Relaxed structures from a DFT study of the reaction Sn-O-H* + Ti(OMe)4 → Sn-O-Ti(OMe)3* + MeOH (next cycle's ligand exchange; following O-H* + SnCl4 → O-SnCl3* + HCl and then O-SnCl3* + H2O → O-SnCl2(OH)* + HCl and then O-SnCl2(OH)* + H2O → O-SnCl(OH)2* + HCl and then O-SnCl(OH)2* + H2O → O-Sn(OH)3* + HCl; the grafted Sn is bonded to one O and one OH of the surface) on α-cristobalite SiO2(101) with 4.9 single silanols per nm²

They can include metastable forms, forms that only their symmetry keeps from distorting, and reference structures, such as a clean host or a free molecule. Many lattices were held, and may come from another functional. Learned potentials proposed many of the starting structures, and made any amorphous part.

A slab (3 C, 26 H, 70 O, 32 Si, 1 Sn and 1 Ti atoms), relaxed in r2SCAN+rVV10 with the first 40 atoms held:
133
Lattice="12.8567 0 0 -2.0524 12.6918 0 0 0 27.5" pbc="T T F"
H 7.08 2.814 6
H 3.353 5.987 6
H -0.375 9.16 6
H 8.755 12.333 6
H 1.73 0.184 6.474
H 10.859 3.357 6.474
H 7.132 6.53 6.474
H 3.405 9.703 6.474
O 5.86 1.102 7.332
O 2.133 4.275 7.332
O 11.262 7.448 7.332
O 7.535 10.621 7.332
Si 6.589 2.542 7.355
Si 2.862 5.715 7.355
Si -0.866 8.888 7.355
Si 8.264 12.061 7.355
Si 2.254 0.294 7.843
O 9.266 0.518 7.774
Si 11.383 3.467 7.843
O 5.539 3.691 7.774
Si 7.656 6.64 7.843
O 1.812 6.864 7.774
Si 3.929 9.813 7.843
O 10.942 10.037 7.774
O 0 2.816 7.898
O 9.129 5.989 7.898
O 5.402 9.162 7.898
O 1.675 12.335 7.898
Si 5.232 0.017 8.345
O 2.383 1.84 8.29
Si 1.505 3.19 8.345
O 11.512 5.013 8.29
Si 10.634 6.363 8.345
O 7.785 8.186 8.29
Si 6.907 9.536 8.345
O 4.058 11.358 8.29
O 7.806 2.577 8.414
O 4.078 5.75 8.414
O 0.351 8.923 8.414
O 9.48 12.096 8.414
Si 10.78 11.239 8.849
Si 9.107 1.718 8.856
O 10.408 2.675 8.867
Si 5.376 4.892 8.851
O 6.681 5.846 8.867
Si 1.649 8.066 8.852
O 2.956 9.017 8.867
O -0.773 12.193 8.867
O 5.245 0.674 9.822
O 1.543 3.837 9.818
O 10.649 6.989 9.835
O 6.941 10.165 9.833
O 5.172 4.303 10.34
O 1.43 7.495 10.346
O 10.574 10.66 10.34
O 8.932 1.131 10.357
O 0.127 2.117 11.205
O 1.867 11.608 11.217
Si 4.615 0.376 11.275
Si 0.89 3.546 11.258
O 9.273 5.303 11.299
Si 10.035 6.733 11.304
O 5.586 8.439 11.269
Si 6.342 9.866 11.297
O -0.15 4.724 11.619
O 3.568 1.528 11.693
O 9.016 7.927 11.68
O 5.282 11.037 11.67
Si -1.719 10.844 11.847
Si 9.448 1.317 11.884
Si 5.695 4.47 11.863
Si 1.973 7.647 11.863
O 7.169 3.84 12.033
O 3.448 7.002 11.986
O -0.247 10.202 11.981
O 10.923 0.706 12.107
O -1.59 12.404 12.246
O 9.547 2.873 12.292
O 5.808 6.019 12.293
O 2.106 9.195 12.308
Si 1.281 10.589 12.347
O 5.826 0.422 12.36
Si 12.474 1.082 12.351
O 2.057 3.567 12.374
Si 8.691 4.243 12.384
O 11.229 6.753 12.398
Si 4.973 7.403 12.357
O 7.513 9.921 12.406
Si 5.069 12.231 12.724
O 8.412 0.499 12.84
Si 3.365 2.711 12.793
O 4.675 3.662 12.823
Si -0.33 5.86 12.762
O 0.963 6.83 12.83
Si 8.848 9.086 12.809
O 10.128 10.069 12.838
O -0.162 1.785 13.809
O 5.132 8.114 13.803
O 1.41 11.318 13.767
O 8.756 4.871 13.878
H 0.738 1.732 14.165
H 9.625 5.094 14.232
O -0.628 5.155 14.199
H 3.099 5.461 14.21
H -0.636 8.719 14.19
O 4.661 11.589 14.2
O 3.015 2.143 14.265
H -0.417 4.216 14.27
O 8.723 8.479 14.303
H 4.97 10.695 14.421
H 4.577 7.719 14.521
H 7.948 7.939 14.489
H 3.738 1.697 14.765
H 5.833 0.987 15.173
C 3.088 5.648 15.288
C -0.507 8.777 15.274
Sn 2.455 11.551 15.398
O 4.965 0.78 15.537
O 3.407 7.008 15.543
O 0.839 8.537 15.603
H -0.799 9.773 15.619
H 2.089 5.401 15.665
H -1.146 8.024 15.746
H 3.824 5 15.773
O 3.378 9.913 15.894
Ti 2.447 8.385 16.302
O 1.085 11.548 16.81
H 0.826 12.439 17.068
O 2.303 8.177 18.075
H 1.564 9.836 19.064
H 0.588 8.355 19.203
C 1.61 8.747 19.161
H 2.125 8.489 20.091

A slab (3 C, 26 H, 70 O, 32 Si, 1 Sn and 1 Ti atoms), relaxed in r2SCAN+rVV10 with the first 40 atoms held:
133
Lattice="12.8567 0 0 -2.0524 12.6918 0 0 0 27.5" pbc="T T F"
H 7.08 2.814 6
H 3.353 5.987 6
H -0.375 9.16 6
H 8.755 12.333 6
H 1.73 0.184 6.474
H 10.859 3.357 6.474
H 7.132 6.53 6.474
H 3.405 9.703 6.474
O 5.86 1.102 7.332
O 2.133 4.275 7.332
O 11.262 7.448 7.332
O 7.535 10.621 7.332
Si 6.589 2.542 7.355
Si 2.862 5.715 7.355
Si -0.866 8.888 7.355
Si 8.264 12.061 7.355
Si 2.254 0.294 7.843
O 9.266 0.518 7.774
Si 11.383 3.467 7.843
O 5.539 3.691 7.774
Si 7.656 6.64 7.843
O 1.812 6.864 7.774
Si 3.929 9.813 7.843
O 10.942 10.037 7.774
O 0 2.816 7.898
O 9.129 5.989 7.898
O 5.402 9.162 7.898
O 1.675 12.335 7.898
Si 5.232 0.017 8.345
O 2.383 1.84 8.29
Si 1.505 3.19 8.345
O 11.512 5.013 8.29
Si 10.634 6.363 8.345
O 7.785 8.186 8.29
Si 6.907 9.536 8.345
O 4.058 11.358 8.29
O 7.806 2.577 8.414
O 4.078 5.75 8.414
O 0.351 8.923 8.414
O 9.48 12.096 8.414
Si 10.78 11.239 8.848
Si 9.106 1.717 8.856
O 10.408 2.674 8.867
Si 5.377 4.892 8.85
O 6.681 5.846 8.867
Si 1.649 8.066 8.852
O 2.956 9.017 8.867
O -0.773 12.193 8.866
O 5.243 0.673 9.822
O 1.543 3.835 9.82
O 10.648 6.989 9.834
O 6.942 10.169 9.831
O 5.172 4.305 10.34
O 1.433 7.495 10.347
O 10.574 10.658 10.339
O 8.931 1.128 10.356
O 0.129 2.114 11.205
O 1.867 11.606 11.218
Si 4.615 0.374 11.277
Si 0.891 3.542 11.259
O 9.279 5.298 11.301
Si 10.036 6.731 11.304
O 5.594 8.434 11.256
Si 6.343 9.865 11.293
O -0.15 4.72 11.621
O 3.569 1.526 11.697
O 9.014 7.922 11.682
O 5.279 11.03 11.671
Si -1.718 10.841 11.845
Si 9.447 1.311 11.883
Si 5.697 4.472 11.862
Si 1.977 7.645 11.864
O 7.171 3.841 12.031
O 3.453 7.005 11.989
O -0.247 10.198 11.979
O 10.923 0.7 12.102
O -1.589 12.401 12.246
Si 12.473 1.077 12.35
O 9.546 2.866 12.292
O 5.811 6.02 12.298
O 2.105 9.193 12.313
Si 1.28 10.588 12.347
O 5.826 0.419 12.36
O 2.057 3.562 12.378
Si 8.694 4.239 12.384
O 11.233 6.756 12.395
Si 4.979 7.407 12.352
O 7.514 9.92 12.402
Si 5.067 12.224 12.726
O 8.413 0.49 12.838
Si 3.368 2.711 12.796
O 4.677 3.662 12.822
Si -0.329 5.858 12.761
O 0.968 6.824 12.829
Si 8.847 9.084 12.808
O 10.129 10.065 12.837
O -0.167 1.778 13.809
O 5.146 8.132 13.79
O 1.404 11.318 13.766
O 8.759 4.865 13.879
H 0.731 1.721 14.169
H 9.63 5.087 14.231
O -0.633 5.161 14.199
H -0.66 8.665 14.176
O 4.659 11.585 14.201
O 3.025 2.146 14.271
H -0.408 4.226 14.284
O 8.719 8.482 14.303
H 4.968 10.69 14.421
H 2.561 5.413 14.524
H 4.57 7.757 14.504
H 7.937 7.952 14.489
H 3.748 1.698 14.769
H 4.245 5.205 15.065
H 5.84 0.96 15.199
C 3.272 5.633 15.327
C -0.53 8.779 15.255
Sn 2.431 11.545 15.408
O 3.408 7.034 15.493
H -0.814 9.794 15.548
O 4.964 0.768 15.551
O 0.815 8.549 15.596
H -1.174 8.057 15.767
O 3.357 9.912 15.908
H 2.925 5.167 16.255
Ti 2.426 8.373 16.283
O 1.045 11.548 16.803
H 0.809 12.441 17.078
O 2.277 8.091 18.042
H 0.531 8.026 19.136
C 1.519 8.497 19.157
H 1.392 9.584 19.161
H 2.035 8.193 20.073

A slab (3 C, 26 H, 70 O, 32 Si, 1 Sn and 1 Ti atoms), relaxed in r2SCAN+rVV10 with the first 40 atoms held:
133
Lattice="12.8567 0 0 -2.0524 12.6918 0 0 0 27.5" pbc="T T F"
H 7.08 2.814 6
H 3.353 5.987 6
H -0.375 9.16 6
H 8.755 12.333 6
H 1.73 0.184 6.474
H 10.859 3.357 6.474
H 7.132 6.53 6.474
H 3.405 9.703 6.474
O 5.86 1.102 7.332
O 2.133 4.275 7.332
O 11.262 7.448 7.332
O 7.535 10.621 7.332
Si 6.589 2.542 7.355
Si 2.862 5.715 7.355
Si -0.866 8.888 7.355
Si 8.264 12.061 7.355
Si 2.254 0.294 7.843
O 9.266 0.518 7.774
Si 11.383 3.467 7.843
O 5.539 3.691 7.774
Si 7.656 6.64 7.843
O 1.812 6.864 7.774
Si 3.929 9.813 7.843
O 10.942 10.037 7.774
O 0 2.816 7.898
O 9.129 5.989 7.898
O 5.402 9.162 7.898
O 1.675 12.335 7.898
Si 5.232 0.017 8.345
O 2.383 1.84 8.29
Si 1.505 3.19 8.345
O 11.512 5.013 8.29
Si 10.634 6.363 8.345
O 7.785 8.186 8.29
Si 6.907 9.536 8.345
O 4.058 11.358 8.29
O 7.806 2.577 8.414
O 4.078 5.75 8.414
O 0.351 8.923 8.414
O 9.48 12.096 8.414
Si 1.65 8.067 8.838
Si 10.775 11.237 8.846
Si 9.104 1.716 8.854
O 10.408 2.671 8.869
Si 5.379 4.895 8.858
O 6.684 5.845 8.865
O 2.955 9.021 8.867
O -0.774 12.189 8.866
O 5.29 0.669 9.824
O 1.493 3.802 9.849
O 10.652 6.987 9.834
O 6.985 10.168 9.824
O 8.899 1.118 10.345
O 1.442 7.465 10.316
O 10.539 10.637 10.323
O 5.184 4.354 10.369
O 1.774 11.641 11.107
O 5.656 8.371 11.197
Si 4.613 0.354 11.251
O 0.127 2.118 11.324
Si 0.909 3.536 11.336
O 9.354 5.243 11.302
Si 10.072 6.697 11.312
Si 6.375 9.814 11.266
O 5.283 10.965 11.612
O 3.625 1.543 11.675
O 9.01 7.856 11.704
O -0.09 4.724 11.784
Si 2.015 7.682 11.808
Si -1.744 10.806 11.824
Si 9.432 1.257 11.869
Si 5.719 4.5 11.894
O -0.274 10.142 11.914
O 10.9 0.616 12.039
O 7.2 3.879 12.032
O 3.482 7.036 11.958
O 2.162 9.254 12.165
Si 1.244 10.586 12.222
O -1.598 12.361 12.225
O 9.533 2.801 12.314
O 5.779 0.272 12.388
Si 12.43 1.019 12.386
O 2.116 3.529 12.414
Si 8.736 4.207 12.39
O 5.816 6.037 12.39
O 11.27 6.758 12.391
Si 4.997 7.432 12.353
O 7.519 9.878 12.402
Si 5.068 12.137 12.685
O 8.388 0.425 12.815
Si 3.431 2.682 12.817
O 4.722 3.658 12.847
Si -0.26 5.942 12.844
O 1.013 6.943 12.82
Si 8.849 9.033 12.812
O 10.124 10.024 12.831
O 5.145 8.252 13.74
O 1.392 11.285 13.664
O 12.487 1.586 13.899
O 8.832 4.842 13.881
O 4.737 11.353 14.14
H 2.846 5.399 14.204
H 5.167 10.477 14.199
H 0.477 1.883 14.252
O 3.128 2.055 14.273
H 9.706 4.904 14.285
O 8.72 8.452 14.316
O -0.442 5.398 14.355
H 4.382 8.453 14.356
H 8.035 7.794 14.475
H 3.755 1.453 14.711
H -0.722 9.292 14.78
H 4.412 5.727 14.994
H -0.123 6.048 15.018
H 11.175 7.85 15.131
Sn 2.626 10.996 15.145
C 3.35 5.522 15.17
O 3.312 9.181 15.328
C -0.891 8.499 15.52
O 4.853 0.166 15.745
H 3.263 4.587 15.733
O 0.283 7.745 15.74
H 5.769 0.447 15.851
O 2.768 6.568 15.891
Ti 2.004 8.109 16.323
H -1.26 8.948 16.452
O 1.324 10.225 16.498
H 0.417 10.544 16.532
O 2.15 8.131 18.119
H 0.426 8.691 19.121
H 1.748 9.883 19.136
C 1.516 8.813 19.17
H 1.865 8.404 20.123

A slab (3 C, 26 H, 70 O, 32 Si, 1 Sn and 1 Ti atoms), relaxed in r2SCAN+rVV10 with the first 40 atoms held:
133
Lattice="12.8567 0 0 -2.0524 12.6918 0 0 0 27.5" pbc="T T F"
H 7.08 2.814 6
H 3.353 5.987 6
H -0.375 9.16 6
H 8.755 12.333 6
H 1.73 0.184 6.474
H 10.859 3.357 6.474
H 7.132 6.53 6.474
H 3.405 9.703 6.474
O 5.86 1.102 7.332
O 2.133 4.275 7.332
O 11.262 7.448 7.332
O 7.535 10.621 7.332
Si 6.589 2.542 7.355
Si 2.862 5.715 7.355
Si -0.866 8.888 7.355
Si 8.264 12.061 7.355
Si 2.254 0.294 7.843
O 9.266 0.518 7.774
Si 11.383 3.467 7.843
O 5.539 3.691 7.774
Si 7.656 6.64 7.843
O 1.812 6.864 7.774
Si 3.929 9.813 7.843
O 10.942 10.037 7.774
O 0 2.816 7.898
O 9.129 5.989 7.898
O 5.402 9.162 7.898
O 1.675 12.335 7.898
Si 5.232 0.017 8.345
O 2.383 1.84 8.29
Si 1.505 3.19 8.345
O 11.512 5.013 8.29
Si 10.634 6.363 8.345
O 7.785 8.186 8.29
Si 6.907 9.536 8.345
O 4.058 11.358 8.29
O 7.806 2.577 8.414
O 4.078 5.75 8.414
O 0.351 8.923 8.414
O 9.48 12.096 8.414
Si 10.778 11.24 8.846
Si 9.107 1.718 8.855
O 10.409 2.675 8.867
Si 5.377 4.893 8.851
O 6.682 5.846 8.867
Si 1.648 8.066 8.852
O 2.956 9.016 8.869
O -0.771 12.19 8.868
O 5.245 0.661 9.827
O 1.556 3.831 9.821
O 10.657 6.988 9.835
O 6.944 10.165 9.834
O 5.174 4.31 10.343
O 1.423 7.498 10.347
O 10.551 10.664 10.336
O 8.931 1.131 10.353
O 0.16 2.086 11.197
O 1.893 11.59 11.246
Si 4.641 0.36 11.292
Si 0.913 3.518 11.26
O 9.283 5.281 11.277
Si 10.042 6.712 11.299
O 5.602 8.426 11.259
Si 6.349 9.86 11.3
O -0.142 4.686 11.621
O 3.589 1.508 11.715
O 9.021 7.899 11.686
O 5.293 11.023 11.69
Si -1.721 10.828 11.834
Si 9.457 1.306 11.878
Si 5.701 4.472 11.864
Si 1.972 7.63 11.863
O -0.25 10.173 11.919
O 7.177 3.842 12.028
O 3.45 6.993 11.964
O 10.937 0.696 12.078
Si 12.485 1.063 12.344
O 9.557 2.862 12.292
O 5.812 6.02 12.308
Si 4.971 7.402 12.344
O 2.088 9.172 12.342
Si 1.262 10.567 12.342
O -1.583 12.38 12.262
O 5.853 0.411 12.369
O 2.073 3.542 12.383
Si 8.701 4.232 12.373
O 11.234 6.718 12.397
O 7.526 9.899 12.406
O 8.437 0.486 12.838
Si 3.388 2.695 12.808
O 4.687 3.661 12.826
Si -0.324 5.825 12.756
O 0.967 6.8 12.828
Si 8.858 9.064 12.808
O 10.142 10.043 12.835
Si 5.09 12.215 12.757
O -0.172 1.777 13.799
O 5.094 8.129 13.788
O 1.3 11.282 13.772
O 8.778 4.878 13.861
H -0.579 8.682 14.094
H 0.704 1.684 14.2
H 9.656 5.049 14.222
O -0.609 5.123 14.199
O 4.712 11.606 14.235
O 3.049 2.142 14.287
H -0.414 4.179 14.261
O 8.747 8.459 14.305
H 4.432 7.811 14.446
H 2.449 5.294 14.537
H 8.012 7.863 14.48
H 5.007 10.713 14.46
H 3.752 1.686 14.801
H 4.179 5.352 14.95
C -0.69 8.557 15.173
H 5.789 0.654 15.296
C 3.178 5.669 15.26
O 3.127 7.089 15.295
H -1.122 7.574 15.379
H -1.372 9.328 15.545
Sn 2.122 11.509 15.522
O 4.887 0.641 15.641
O 0.567 8.676 15.809
O 3.146 9.922 16.013
H 2.964 5.249 16.247
Ti 2.251 8.345 16.29
H 0.132 10.885 16.804
O 0.642 11.703 16.781
O 2.256 7.84 18.002
H 0.47 7.948 19.034
C 1.544 7.818 19.212
H 1.705 6.857 19.711
H 1.896 8.62 19.868

A slab (3 C, 26 H, 70 O, 32 Si, 1 Sn and 1 Ti atoms), relaxed in r2SCAN+rVV10 with the first 40 atoms held:
133
Lattice="12.8567 0 0 -2.0524 12.6918 0 0 0 27.5" pbc="T T F"
H 7.08 2.814 6
H 3.353 5.987 6
H -0.375 9.16 6
H 8.755 12.333 6
H 1.73 0.184 6.474
H 10.859 3.357 6.474
H 7.132 6.53 6.474
H 3.405 9.703 6.474
O 5.86 1.102 7.332
O 2.133 4.275 7.332
O 11.262 7.448 7.332
O 7.535 10.621 7.332
Si 6.589 2.542 7.355
Si 2.862 5.715 7.355
Si -0.866 8.888 7.355
Si 8.264 12.061 7.355
Si 2.254 0.294 7.843
O 9.266 0.518 7.774
Si 11.383 3.467 7.843
O 5.539 3.691 7.774
Si 7.656 6.64 7.843
O 1.812 6.864 7.774
Si 3.929 9.813 7.843
O 10.942 10.037 7.774
O 0 2.816 7.898
O 9.129 5.989 7.898
O 5.402 9.162 7.898
O 1.675 12.335 7.898
Si 5.232 0.017 8.345
O 2.383 1.84 8.29
Si 1.505 3.19 8.345
O 11.512 5.013 8.29
Si 10.634 6.363 8.345
O 7.785 8.186 8.29
Si 6.907 9.536 8.345
O 4.058 11.358 8.29
O 7.806 2.577 8.414
O 4.078 5.75 8.414
O 0.351 8.923 8.414
O 9.48 12.096 8.414
Si 1.644 8.064 8.848
Si 10.781 11.238 8.85
Si 9.108 1.72 8.855
O 10.409 2.676 8.868
Si 5.378 4.895 8.86
O 6.683 5.846 8.865
O 2.955 9.013 8.868
O -0.774 12.195 8.866
O 5.238 0.659 9.829
O 1.534 3.84 9.816
O 10.668 7.001 9.823
O 6.945 10.147 9.842
O 1.386 7.475 10.328
O 10.583 10.655 10.34
O 8.939 1.148 10.363
O 5.189 4.356 10.374
O 0.103 2.14 11.219
O 9.223 5.314 11.225
O 5.515 8.447 11.248
O 1.795 11.644 11.243
Si 4.582 0.391 11.28
Si 0.867 3.569 11.253
Si 10.002 6.738 11.262
Si 6.313 9.852 11.295
O -0.175 4.755 11.59
O 8.979 7.939 11.599
O 5.282 11.057 11.647
O 3.573 1.585 11.672
Si 1.909 7.648 11.846
Si 9.43 1.352 11.896
Si 5.655 4.541 11.918
Si -1.752 10.849 11.861
O 3.377 6.993 11.977
O 7.136 3.935 12.14
O -0.286 10.21 12.055
O 10.903 0.757 12.161
O -1.628 12.413 12.244
O 9.499 2.911 12.302
O 2.079 9.202 12.25
O 5.793 0.41 12.372
Si 12.466 1.105 12.374
O 2.027 3.603 12.373
Si 8.683 4.303 12.378
O 5.751 6.091 12.372
O 11.157 6.75 12.392
Si 4.875 7.451 12.367
O 7.457 9.874 12.438
Si 1.256 10.595 12.374
Si -0.388 5.874 12.744
Si 5.056 12.244 12.703
O 8.383 0.529 12.835
Si 3.331 2.742 12.795
O 0.889 6.863 12.831
Si 8.818 9.047 12.777
O 10.05 10.091 12.823
O 4.629 3.711 12.851
O -0.128 1.787 13.832
O 8.897 5.017 13.831
O 4.972 8.209 13.795
O 1.461 11.259 13.809
H 0.794 1.772 14.14
O 2.944 2.122 14.232
H 9.81 5.03 14.156
O -0.736 5.143 14.159
H 8.577 7.367 14.217
O 8.715 8.323 14.221
O 4.703 11.549 14.181
H -0.382 4.254 14.291
H 4.19 8.529 14.291
H 5.095 10.671 14.319
H 3.631 1.592 14.714
H 5.703 1.01 15.004
O 4.874 0.722 15.401
Sn 2.601 11.434 15.416
O 3.35 9.519 15.511
H 6.567 8.169 15.683
H 0.302 11.189 16.299
H 7.2 9.656 16.423
C 6.778 8.667 16.631
O 1.152 11.266 16.748
H 7.512 8.086 17.194
Ti 3.941 9.426 17.209
O 3.924 11.35 17.196
O 5.594 8.785 17.403
H 6.035 0.571 17.953
H 1.083 7.787 18.187
C 3.768 12.25 18.298
O 2.857 8.799 18.478
H 0.925 9.513 18.593
H 2.743 12.204 18.673
C 1.493 8.6 18.793
H 4.471 11.977 19.089
H 1.412 8.33 19.849
